Compound; Symmetry; Theory; Remark; Result
Pt2Cu3Al3; No. 189; SevenNet-l3i5 (machine-learned potential); -; "shear modulus (Hill average) 31.03 GPa; Young's modulus (Hill average) 85.23 GPa; elastic constant C11 158.4 GPa; elastic constant C12 112.4 GPa; elastic constant C13 79.22 GPa; elastic constant C33 155.9 GPa"
BaCoF6; No. 166; PET-OMat-S (machine-learned potential); -; "shear modulus (Hill average) 17.46 GPa; Young's modulus (Hill average) 46.54 GPa; elastic constant C11 66.61 GPa; elastic constant C12 37.07 GPa; elastic constant C13 26.62 GPa; elastic constant C33 109.1 GPa"
Sr4N2HI; No. 166; DFT (PBEsol); -; "shear modulus (Hill average) 29.68 GPa; Young's modulus (Hill average) 72.99 GPa; elastic constant C11 98.40 GPa; elastic constant C12 28.86 GPa; elastic constant C13 21.99 GPa"
La4Si3GeO14; No. 6; MACE-MPA-0 (machine-learned potential); -; "shear modulus (Hill average) 40.60 GPa; Young's modulus (Hill average) 105.4 GPa; Poisson's ratio (Hill average) 0.298; longitudinal speed of sound in a polycrystal 5.543 km/s; transverse speed of sound in a polycrystal 2.971 km/s; elastic Debye temperature 397.3 K"
SrAlSnH; No. 156; DFT (PBEsol); -; "shear modulus (Hill average) 33.85 GPa; Young's modulus (Hill average) 80.90 GPa; elastic constant C11 119.7 GPa; elastic constant C12 32.96 GPa; elastic constant C13 20.17 GPa"
GaBPSb; No. 24; MACE-MPA-0 (machine-learned potential); -; "shear modulus (Hill average) 32.03 GPa; Young's modulus (Hill average) 84.29 GPa; Poisson's ratio (Hill average) 0.316; Vickers hardness (empirical estimate) 4.837 GPa; longitudinal speed of sound in a polycrystal 4.858 km/s; transverse speed of sound in a polycrystal 2.521 km/s"
Al5P4As; No. 44; GFN1-xTB (tight binding); -; "shear modulus (Hill average) 36.37 GPa; Young's modulus (Hill average) 92.89 GPa; Poisson's ratio (Hill average) 0.277; Vickers hardness (empirical estimate) 5.492 GPa; longitudinal speed of sound in a polycrystal 6.757 km/s; transverse speed of sound in a polycrystal 3.752 km/s"
CdAu2Sn; No. 6; SevenNet-l3i5 (machine-learned potential); doubtful: it relaxed to a cell whose proportions differ from the given one's by over 8%; "shear modulus (Hill average) 7.48 GPa; Young's modulus (Hill average) 21.51 GPa; Poisson's ratio (Hill average) 0.438; longitudinal speed of sound in a polycrystal 2.421 km/s; transverse speed of sound in a polycrystal 0.802 km/s; elastic Debye temperature 96.49 K"
SrAgLiSi2; I-4m2; SevenNet-l3i5 (machine-learned potential); -; "shear modulus (Hill average) 25.18 GPa; Young's modulus (Hill average) 64.98 GPa; elastic constant C11 79.54 GPa; elastic constant C12 27.00 GPa; elastic constant C13 42.44 GPa; elastic constant C33 86.33 GPa"
PbSi6C7; No. 119; PET-OMAD-S (machine-learned potential); -; "shear modulus (Hill average) 151.2 GPa; Young's modulus (Hill average) 359.7 GPa; elastic constant C11 430.8 GPa; elastic constant C12 30.36 GPa; elastic constant C13 121.8 GPa; elastic constant C33 330.2 GPa"
HfNiGa; No. 107; MACE-MPA-0 (machine-learned potential); -; "shear modulus (Hill average) 52.06 GPa; Young's modulus (Hill average) 137.9 GPa; elastic constant C11 162.1 GPa; elastic constant C12 112.2 GPa; elastic constant C13 107.9 GPa; elastic constant C33 203.3 GPa"
BeHgCdSe3; No. 44; SevenNet-0 (machine-learned potential); -; "shear modulus (Hill average) 15.72 GPa; Young's modulus (Hill average) 42.91 GPa; Poisson's ratio (Hill average) 0.365; longitudinal speed of sound in a polycrystal 3.481 km/s; transverse speed of sound in a polycrystal 1.605 km/s; elastic Debye temperature 183.3 K"